Within rev-vdW-DF2, HNMe2 adsorbed on Pt(111), with a quarter layer of O in fcc hollows (2×2) (coverage 0.94 per nm², intact) is found to have a min. d(N–Pt), adsorbate N to surface Pt of 2.21 Å.